DFT results

When the (010) facet of orthorhombic Al₃CuSc₂YGe₂ (Amm2) (17.7 Å thick layer) is calculated with OFR2, the density of states within about 0.2 eV of the Fermi level is 0.447 states/eV per atom.
When the (112̄0) facet of rhombohedral NiCo₃Ir (R3m) (7.7 Å thick layer) is calculated with DFT-LDA, the density of states within about 0.2 eV of the Fermi level is 1.401 states/eV per atom, the spin polarisation near the Fermi level is -36.55 % and the largest spin moment on one atom is 1.873 μB.
We ran DFT (PBEsol) on Ni_Cu in tetragonal GaCu₆O₈ (I4/mmm) (on 1 of 12 sublattice sites) and found that its density of states within about 0.4 eV of the Fermi level is 0.441 states/eV per atom.
When the (001) facet of tetragonal Zr₂N (I4₁/amd) (7.1 Å thick layer) is calculated with HSE06 hybrid DFT, the work function is 3.3 eV.